Computed values

crystal  space group  method  result
monoclinic Ti₅Cu₂Ga₅  C2/m, #12  r2SCAN meta-GGA  electronic DOS at the Fermi energy 0.52 per eV per atom
monoclinic C₈H₁₃ClN₄O₃  C2, #5  HSE06 hybrid DFT  calculated band gap Eg 5.80 eV
rhombohedral CaPdAu₂  R3̄m, #166  r2SCAN meta-GGA  bare Drude plasma energy 4.51 eV; lowest of the three principal unscreened plasma energies 3.94 eV; energy of the lowest-lying plasmon 8.96 eV; negative of the ratio of the real to the imaginary part of the permittivity at 633 nm 0.45; percentage of solar radiation absorbed by an opaque slab 36 %; T_vis of a 10 nm film 31 %
monoclinic K₂SrNpO₄  P2/m, #10  r2SCAN+U  ΔEf -2.74 eV per atom
LuTe3  Cmcm  HSE06 hybrid DFT  calculated band-gap energy (incl. SOC) 0.00 eV
monoclinic CaTcO₄Br  C2/m, #12  r2SCAN+SOC  valence-band spin-splitting energy 0.00 meV; spin-splitting coefficient αVB 0.00 eV Å; spin-orbit-induced spin splitting in the conduction band 0.00 meV; conduction-band spin-splitting constant α 0.00 eV Å
tetragonal Ac₃PN₅  I4/mcm, #140  r2SCAN meta-GGA  2p-projected electron count per N site in the occupied bands 3.9; band center ε_2p − EF of occupied N states -2.22 eV
monoclinic Li₆AlSb₃  P2₁/m, #11  r2SCAN meta-GGA  Al–Sb nearest-neighbor distance 2.57 Å; Li–Sb nearest-neighbor distance 2.74 Å; minimum Li–Li interatomic distance 2.90 Å